According to DD-PBE0 on HSE06 geometries, B on Ga's site next to Fe on Ga's site in wurtzite GaN (P63mc) (charge -1, spin 2, about C1 symmetry, nucleus: Ga with 4 N at 1.90 to 2.01 Å, 3.09 Å from the atom with the most spin) has an e²qQ/h for ⁶⁹Ga of -17.1 MHz and a spin density integrated over the atom's Voronoi cell of 0.008 electrons.